{"formula": "WCrGe2Si2", "sg": "Amm2", "case": "ε_biax = -2% in the (100) plane", "xc": "DFT-PBE", "energy relative to the unstrained cell [meV/atom]": 16.69, "mean in-plane stress, positive in tension [GPa]": -10.04}
{"formula": "ScCu3Se3", "sg": "R-3", "case": "+3% biaxial (0001) strain at constant perpendicular cell length", "xc": "DFT (r2SCAN)", "energy relative to the unstrained cell [meV/atom]": 15.10, "mean in-plane stress, positive in tension [GPa]": 4.191}